| crystal | symmetry | theory | result |
|---|---|---|---|
| intermetallic SrLa8Ir4 | C2/m | r2SCAN meta-GGA | mean atoms-in-molecules (AIM) charge on Sr 0.42 e; mean atoms-in-molecules (AIM) charge on La 1.04 e; mean atoms-in-molecules (AIM) charge on Ir -2.18 e |
| intermetallic SrCu2Ga2Al | Cmcm | r2SCAN meta-GGA | unscreened Drude plasma energy 3.27 eV; minimum unscreened plasma energy over polarizations 2.42 eV; lowest plasmon energy 13.37 eV; absorptance averaged over the solar spectrum in the opaque limit 40 %; fraction of daylight transmitted by a 10-nm-thick film 16 %; spectral width of the hyperbolic regime 0.00 eV |
| VAl14 | P42/mnm | r2SCAN meta-GGA | NN Al–Al separation 2.58 Å; minimum V–Al interatomic distance 2.62 Å |
| intermetallic Co5In | Cmmm | r2SCAN meta-GGA | Im ε_inter at ħω = 3 eV 12; Im ε_inter at ħω = 5 eV 5.5 |
| Ra3Nb2VO9 (radium niobium vanadium oxide) | P-3m1 | r²SCAN+U | in-plane electron effective mass m*ab 0.98 mₑ; conduction-band effective mass along c 1.4 mₑ |
| PbZr3O8 (lead zirconium oxide) | I-42m | GW (G₀W₀@r²SCAN) | calculated direct band gap 3.83 eV; VBM quasiparticle weight Z 0.75; quasiparticle weight at the conduction band minimum 0.80; calculated energy gap including spin-orbit interaction 3.76 eV; calculated SOC-corrected minimum direct gap 3.86 eV |
| La2MnGaO6 (lanthanum manganese gallium oxide) | P21/c | r²SCAN+U shifted to the HSE06 gap | refractive index at 54° from [001] at a wavelength of 589 nm 2.14; nb(589 nm) 2.22; real part of the refractive index at 589 nm with the electric field 21° off the a axis 2.27 |
| intermetallic Cu3Zn4Al | C2/m | r2SCAN meta-GGA | spectral width of the hyperbolic regime 0.00 eV; mean imaginary part of the interband dielectric function from 800 to 2500 nm 16 |